Calculations on tetragonal SrBeO4H4 [I41/acd, #142] with r2SCAN + SOC yield a valence-band spin splitting of 0.00 meV, a valence-band linear Rashba/Dresselhaus spin-splitting coefficient of 0.00 eV Å, a conduction band spin-splitting energy of 0.00 meV and a conduction-band spin-splitting constant α of 0.00 eV Å. With r2SCAN + SOC, we obtain for monoclinic C12H11ClO [Cc, #9] a valence-band spin splitting of 0.00 meV and a conduction band spin-splitting energy of 0.00 meV.